Simulation summary

Crystal; Symmetry; Theory; Ir quadrupolar coupling magnitude [MHz]; Highest-frequency Ir NQR line [MHz]
Ba4TiIrO8; Cmmm; r2SCAN; 575; 320